low-density a-InGaZnO$_{4}$ (ρ = 4.75 g/cm³), In atom (bonded to 4 O at 2.01 to 2.10 Å), pristine, quenched model 8 | HSE06 on r2SCAN geometries (remark: such values missed their lab check, which had only other elements; a learned potential made the glass) | C_Q(¹¹⁵In): -124 MHz
amorphous In-Ga-Zn oxide (In:Ga:Zn = 3:1:1), In atom (bonded to 5 O at 2.07 to 2.22 Å), defect-free, quenched sample 3 | LAK on r2SCAN geometries (remark: such values missed their lab check, which had only other elements; a learned potential made the glass) | C_Q(¹¹⁵In): -162 MHz